Computed values

1. rutile TiO2 with 2 Al for Ti and 1 O vacancy in 8 formula units, lowest arrangement found, (001) film at +2% biaxial strain, space group Cm, the ideal rutile cell's axes a ≤ b: PBEsol on r²SCAN+rVV10 geometries (remark: not checked against measurements) mean Born effective charge Z*$_{aa}$ of Al 3.44 e, bb component of the Born effective charge tensor averaged over Al sites 3.44 e, mean aluminum Born dynamical charge along c 3.53 e, mean Born effective charge Z*$_{aa}$ of Ti 4.97 e, bb component of the Born effective charge tensor averaged over Ti sites 4.97 e, mean titanium Born dynamical charge along c 6.36 e